crystal & symmetry & theory & result & experimental value \\
\hline
rhombohedral magnesium manganese scandium oxide MgMnScO$_4$ & R3m, no. 160 & r2SCAN+U & density ρ 3.95 g/cc; E$_{compound}$ − E$_{competing}$ phases 38 meV per atom & - \\
AgCrVO4 & Pmma & r2SCAN+U & density ρ 5.54 g/cc; E$_{compound}$ − E$_{competing}$ phases 71 meV per atom & - \\
rhombohedral cesium mercury phosphide Cs$_2$HgP & R-3m, no. 166 & r2SCAN+rVV10 & density ρ 5.31 g/cc; E$_{compound}$ − E$_{competing}$ phases 24 meV per atom; cohesive energy per atom 1.90 eV per atom & - \\
orthorhombic lithium metasilicate (Li$_2$SiO$_3$) & Cmc2$_1$, no. 36 & r2SCAN meta-GGA & density ρ 2.55 g/cc; E$_{compound}$ − E$_{competing}$ phases -42 meV per atom; cohesive energy per atom 5.44 eV per atom & density = 2.48 g/cm³ \\
rhombohedral yttrium orthoferrite (YFeO$_3$) & R3m, no. 160 & r2SCAN meta-GGA & density ρ 5.09 g/cc; E$_{compound}$ − E$_{competing}$ phases 72 meV per atom; cohesive energy per atom 6.20 eV per atom & YFeO3 (perovskite, Pnma): density = 5.667 g/cm³ (from unit-cell volume) \\
monoclinic Y$_2$Gd$_2$LaCaKO$_5$Cl$_6$ & Cm, no. 8 & r2SCAN meta-GGA & density ρ 3.90 g/cc; E$_{compound}$ − E$_{competing}$ phases 77 meV per atom; cohesive energy per atom 5.58 eV per atom & - \\
monoclinic chromium iron arsenide CrFe$_3$As$_3$ & C2/m, no. 12 & r2SCAN+rVV10 & density ρ 7.04 g/cc; E$_{compound}$ − E$_{competing}$ phases 111 meV per atom; cohesive energy per atom 4.04 eV per atom; total DOS at the Fermi energy 0.41 per eV per atom & - \\
Fr2SbH & I4mm & r2SCAN+rVV10 & density ρ 4.84 g/cc & - \\
triclinic copper tin arsenide CuSn$_3$As$_5$ & P1, no. 1 & r2SCAN+rVV10 & density ρ 5.71 g/cc; E$_{compound}$ − E$_{competing}$ phases 28 meV per atom; cohesive energy per atom 3.37 eV per atom; total DOS at the Fermi energy 0.05 per eV per atom & - \\
orthorhombic calcium lanthanum gallium phosphide CaLaGaP & Cmcm, no. 63 & SCAN & density ρ 4.31 g/cc; total DOS at the Fermi energy 0.46 per eV per atom & - \\
triclinic Co-Ni-In compound Co$_5$Ni$_2$In$_{11}$ & P1, no. 1 & DFT-LDA & density ρ 9.18 g/cc; E$_{compound}$ − E$_{competing}$ phases 59 meV per atom; total DOS at the Fermi energy 0.72 per eV per atom & - \\
BiRhRuO6 & P21/c & r2SCAN+rVV10 & density ρ 8.18 g/cc; E$_{compound}$ − E$_{competing}$ phases 23 meV per atom; cohesive energy per atom 4.72 eV per atom; total DOS at the Fermi energy 0.28 per eV per atom & - \\
trigonal barium manganese chromium oxide BaMnCrO$_6$ & P-3m1, no. 164 & r2SCAN+U & density ρ 4.12 g/cc; E$_{compound}$ − E$_{competing}$ phases 114 meV per atom; total DOS at the Fermi energy 0.16 per eV per atom & - \\
monoclinic Rh$_2$GeS$_5$ & C2, no. 5 & r2SCAN+rVV10 & density ρ 4.71 g/cc; cohesive energy per atom 4.40 eV per atom & - \\
tetragonal barium antimonide Ba$_2$Sb & I4/mmm, no. 139 & r2SCAN meta-GGA & density ρ 5.03 g/cc; E$_{compound}$ − E$_{competing}$ phases 27 meV per atom; cohesive energy per atom 3.29 eV per atom; total DOS at the Fermi energy 0.42 per eV per atom & density = 5.23 g/cm³ (La2Sb type, X-ray diffraction) \\
monoclinic ZnSi$_2$O$_5$ & Pc, no. 7 & r2SCAN meta-GGA & density ρ 3.11 g/cc; E$_{compound}$ − E$_{competing}$ phases 19 meV per atom; cohesive energy per atom 5.80 eV per atom & - \\
orthorhombic copper gallium silicide CuGaSi$_2$ & Cmmm, no. 65 & r2SCAN meta-GGA & density ρ 4.62 g/cc & - \\
triclinic gold chromium fluoride AuCrF$_7$ & P-1, no. 2 & r2SCAN+U+rVV10 & density ρ 5.62 g/cc; E$_{compound}$ − E$_{competing}$ phases 46 meV per atom & - \\
Fe3GaIr2O9 & P63/mcm & r2SCAN meta-GGA & density ρ 7.87 g/cc; E$_{compound}$ − E$_{competing}$ phases 134 meV per atom; cohesive energy per atom 5.12 eV per atom & - \\
triclinic GaSiAsO$_5$ & P1, no. 1 & r2SCAN+rVV10 & density ρ 4.04 g/cc; E$_{compound}$ − E$_{competing}$ phases 38 meV per atom; cohesive energy per atom 5.33 eV per atom & - \\
α-niobyl phosphate & - & r2SCAN meta-GGA & density ρ 4.00 g/cc; E$_{compound}$ − E$_{competing}$ phases -37 meV per atom; cohesive energy per atom 6.12 eV per atom & - \\
RuSi2O6 & P21 & r2SCAN meta-GGA & density ρ 3.71 g/cc; cohesive energy per atom 5.98 eV per atom; total DOS at the Fermi energy 0.137 per eV per atom & - \\
monoclinic OsSbTe & P2$_1$/c, no. 14 & r2SCAN+rVV10 & density ρ 10.94 g/cc; E$_{compound}$ − E$_{competing}$ phases -12 meV per atom; cohesive energy per atom 4.77 eV per atom & density = 10.96 g/cm³ (arsenopyrite type, 298 K, X-ray density) \\
V3Co2Si & Fd-3m & r2SCAN meta-GGA & density ρ 6.79 g/cc; E$_{compound}$ − E$_{competing}$ phases 80 meV per atom; cohesive energy per atom 4.99 eV per atom; total DOS at the Fermi energy 0.81 per eV per atom & - \\
beta-tellurium trioxide & - & r2SCAN meta-GGA & density ρ 6.32 g/cc; E$_{compound}$ − E$_{competing}$ phases -52 meV per atom; cohesive energy per atom 3.63 eV per atom & density = 5.08 g/cm³ (288 to 298 K) \\
InAl3N4 & Pc & r2SCAN meta-GGA & density ρ 4.53 g/cc; E$_{compound}$ − E$_{competing}$ phases 40 meV per atom; cohesive energy per atom 5.25 eV per atom & - \\
orthorhombic zirconium copper silicide Zr$_2$CuSi & Pnma, no. 62 & r2SCAN meta-GGA & density ρ 6.49 g/cc; E$_{compound}$ − E$_{competing}$ phases 41 meV per atom; cohesive energy per atom 5.60 eV per atom; total DOS at the Fermi energy 0.72 per eV per atom & - \\
orthorhombic gadolinium nickel oxide Gd$_2$Ni$_2$O$_5$ & Pmc2$_1$, no. 26 & r2SCAN+U & density ρ 7.65 g/cc; E$_{compound}$ − E$_{competing}$ phases 190 meV per atom & - \\
tetragonal AuCu$_2$CoReGe & I4/mmm, no. 139 & r2SCAN meta-GGA & density ρ 13.05 g/cc; E$_{compound}$ − E$_{competing}$ phases 189 meV per atom; cohesive energy per atom 4.43 eV per atom; total DOS at the Fermi energy 0.44 per eV per atom & - \\
monoclinic indium protactinium oxide InPaO$_4$ & P2/c, no. 13 & r2SCAN meta-GGA & density ρ 8.83 g/cc; E$_{compound}$ − E$_{competing}$ phases 7 meV per atom; cohesive energy per atom 6.36 eV per atom & - \\
trigonal ordered InTe$_{0.5}$Se$_{2.5}$ & P3m1, no. 156 & r2SCAN+rVV10 & density ρ 5.68 g/cc; E$_{compound}$ − E$_{competing}$ phases 10 meV per atom; cohesive energy per atom 3.08 eV per atom & - \\
monoclinic barium gallium selenide Ba$_2$GaSe$_3$ & C2, no. 5 & r2SCAN meta-GGA & density ρ 4.55 g/cc; cohesive energy per atom 4.19 eV per atom & - \\